First-principles data

Q: What does a study of an altermagnet's splitting in HSE06 (with r2SCAN+U's k-mesh correction) give for monoclinic NaCoMoO₄(OH) [Cc]?
A: The mean altermagnetic spin-splitting energy calculated with the HSE06 hybrid functional is 0.028 eV.

Task: estimate the a test of r2SCAN+U+rVV10's magnetic order (no splitting calculated) result for CdI2-type TiCl₂.
Answer: mean altermagnetic spin-splitting energy calculated with the HSE06 hybrid functional 0.000 eV

Task: estimate the a study of an altermagnet's splitting in HSE06 (with r2SCAN's k-mesh correction) result for orthorhombic NiO(OH) [Cmc2₁] (remark: from a coarse k-mesh).
Answer: mean altermagnetic spin-splitting energy calculated with the HSE06 hybrid functional 0.017 eV

Q: What does a test of r2SCAN+U's magnetic order (no splitting calculated) give for monoclinic Ba₂SmMoO₆ (barium samarium molybdenum oxide) [C2/m]?
A: The mean altermagnetic spin-splitting energy calculated with the HSE06 hybrid functional is 0.000 eV.

Task: estimate the a study of an altermagnet's splitting in HSE06 (with r2SCAN's k-mesh correction) result for SrCuCrF7 [C2/c] (remark: from a coarse k-mesh).
Answer: mean altermagnetic spin-splitting energy calculated with the HSE06 hybrid functional 0.070 eV

Q: What does a test of r2SCAN+U's magnetic order (no splitting calculated) give for orthorhombic NiBO₃ [Cmcm]?
A: The mean altermagnetic spin-splitting energy calculated with the HSE06 hybrid functional is 0.000 eV.

Task: estimate the a study of an altermagnet's splitting in HSE06 (with r2SCAN+U's k-mesh correction) result for tetragonal CoFe₂F₆ (cobalt iron fluoride) [P4₂/mnm] (remark: from a coarse k-mesh).
Answer: mean altermagnetic spin-splitting energy calculated with the HSE06 hybrid functional 0.009 eV

Task: estimate the a test of r2SCAN+U's magnetic order (no splitting calculated) result for monoclinic Ca₃CoRhO₆ (calcium cobalt rhodium oxide) [C2/c].
Answer: mean altermagnetic spin-splitting energy calculated with the HSE06 hybrid functional 0.000 eV

Task: estimate the a study of an altermagnet's splitting in HSE06 (with r2SCAN+rVV10's k-mesh correction) result for monoclinic KTcF₅ (potassium technetium fluoride) [C2/c].
Answer: mean altermagnetic spin-splitting energy calculated with the HSE06 hybrid functional 0.007 eV

Q: What does a study of an altermagnet's splitting in HSE06 (with r2SCAN's k-mesh correction) give for ε-FeO(OH)?
A: The mean altermagnetic spin-splitting energy calculated with the HSE06 hybrid functional is 0.106 eV.

Task: estimate the a test of r2SCAN's magnetic order (no splitting calculated) result for tetragonal Sr₂Pb₂SmCu₃O₈ [P4/mmm].
Answer: mean altermagnetic spin-splitting energy calculated with the HSE06 hybrid functional 0.000 eV

Task: estimate the a test of r2SCAN's magnetic order (no splitting calculated) result for tetragonal KCuMnS₂ (potassium copper manganese sulfide) [I-4m2].
Answer: mean altermagnetic spin-splitting energy calculated with the HSE06 hybrid functional 0.000 eV

Task: estimate the a test of r2SCAN's magnetic order (no splitting calculated) result for Li2Fe2OSe3 [Pc].
Answer: mean altermagnetic spin-splitting energy calculated with the HSE06 hybrid functional 0.000 eV

Task: estimate the a test of r2SCAN's magnetic order (no splitting calculated) result for tetragonal LiSr₂CoN₂ (lithium strontium cobalt nitride) [P4₂/mnm].
Answer: mean altermagnetic spin-splitting energy calculated with the HSE06 hybrid functional 0.000 eV

Task: estimate the a test of r2SCAN+rVV10's magnetic order (no splitting calculated) result for monoclinic MnVO(PO₄) [C2/c].
Answer: mean altermagnetic spin-splitting energy calculated with the HSE06 hybrid functional 0.000 eV

Q: What does a study of an altermagnet's splitting in HSE06 (with r2SCAN's k-mesh correction) give for monoclinic Ag₂MnS₂ (silver manganese sulfide) [Cc] (remark: from a coarse k-mesh)?
A: The mean altermagnetic spin-splitting energy calculated with the HSE06 hybrid functional is 0.047 eV.

Task: estimate the a test of r2SCAN+U's magnetic order (no splitting calculated) result for orthorhombic Ba₄FeTaO₈ (barium iron tantalum oxide) [Cmmm].
Answer: mean altermagnetic spin-splitting energy calculated with the HSE06 hybrid functional 0.000 eV

Q: What does a study of an altermagnet's splitting in HSE06 (with r2SCAN's k-mesh correction) give for KAgBeF5 [C2/c] (remark: from a coarse k-mesh)?
A: The mean altermagnetic spin-splitting energy calculated with the HSE06 hybrid functional is 0.057 eV.

Q: What does a test of r2SCAN+U+rVV10's magnetic order (no splitting calculated) give for CdI2-type VCl₂?
A: The mean altermagnetic spin-splitting energy calculated with the HSE06 hybrid functional is 0.000 eV.

Q: What does a study of an altermagnet's splitting in HSE06 (with r2SCAN+U's k-mesh correction) give for orthorhombic KMnVF₆ (potassium manganese vanadium fluoride) [Imma]?
A: The mean altermagnetic spin-splitting energy calculated with the HSE06 hybrid functional is 0.064 eV.

Q: What does a study of an altermagnet's splitting in HSE06 (with r2SCAN+U's k-mesh correction) give for monoclinic MnSnO₂ (manganese tin oxide) [Cc]?
A: The mean altermagnetic spin-splitting energy calculated with the HSE06 hybrid functional is 0.126 eV.

Q: What does a study of an altermagnet's splitting in HSE06 (with r2SCAN's k-mesh correction) give for tetragonal Li₂MnOS [I4/mmm]?
A: The mean altermagnetic spin-splitting energy calculated with the HSE06 hybrid functional is 0.111 eV.

Task: estimate the a study of an altermagnet's splitting in HSE06 (with r2SCAN's k-mesh correction) result for monoclinic Ba₃MgMn₂O₆ (barium magnesium manganese oxide) [C2] (remark: from a coarse k-mesh).
Answer: mean altermagnetic spin-splitting energy calculated with the HSE06 hybrid functional 0.036 eV

Task: estimate the a study of an altermagnet's splitting in HSE06 (with r2SCAN+U's k-mesh correction) result for hexagonal NiO (nickel oxide) [P6₃/mmc] (remark: from a coarse k-mesh).
Answer: mean altermagnetic spin-splitting energy calculated with the HSE06 hybrid functional 0.100 eV